Calculated properties

formula & space group & system & theory & result \\
\hline
Cd2 Cr3 Ir1 S8 & P4$_{3}$32 & - & hybrid DFT (HSE06) & computed electronic band gap 2.11 eV \\
As2 Ba2 F2 Mg1 Zn1 & P$\bar{4}$m2 & - & DFT (r2SCAN) & bulk modulus B$_{0}$ 52 GPa \\
Mo1 N18 O6 Zr15 & R3 & (10$\bar{1}$1) facet & DFT (r2SCAN) & specific surface energy 1.56 J m-2 \\
lead(II) pyrovanadate & C2/m & (010) facet & DFT (r2SCAN) & specific surface energy 0.19 J m-2 \\